formula	symmetry	system	method	film thickness t between the outermost non-hydrogen atom centers [Å]	minimum interatomic distance excluding H atoms [Å]
diamond-cubic Ge (001) surface	Fd-3m	10.0 Å film, hydrogen-capped	PBEsol	8.422	2.441
SiGe	Ama2	(100) surface, 9.8 Å film, hydrogen-capped	r²SCAN	7.933	2.346
c-Si (110) surface	-	3.9 Å film, hydrogen-capped	PBE	1.897	2.354
zinc blende SnGe (110) surface	-	4.4 Å film, hydrogen-capped	PBE	2.124	2.642
3C-SiC (110) surface	-	13.9 Å film, hydrogen-capped	PBE	12.35	1.874